Calculated properties

Crystal & Space group & System & observed & Theory & Calculated bandgap [eV] \\
\hline
TiNiCuAl & #216 & at p = 12 GPa & - & HSE & 0.0 \\
ordered Hg$_{0.2}$Cd$_{0.8}$S$_{0.2}$Se$_{0.8}$ & #160 & constrained to the HgZn$_{4}$SSe$_{4}$ lattice & - & HSE & 1.3 \\
Pt3Si & C2/m & - & - & HSE & 0.0 \\
ordered Sn$_{0.375}$Si$_{0.125}$Ge$_{0.5}$ & #6 & - & - & HSE & 0.0 \\
Ca$_{4}$OS$_{3}$ & #31 & [100]–[010] shear strain: +1.2% & - & r²SCAN & 3.4 \\
monoclinic Hg2Zn4TeSSe4 & C2, no. 5 & - & - & GW (G0W0 from r2SCAN) & 1.2 \\
MgBe$_{5}$S$_{2}$Te$_{4}$ & #156 & - & - & HSE & 1.4 \\
corundum-type In$_{2}$S$_{3}$ & - & (11$\bar{2}$0) plane strained biaxially by -3% & unstrained In2S3 (I41/amd): band gap 2.1 eV & r2SCANh & 1.8 \\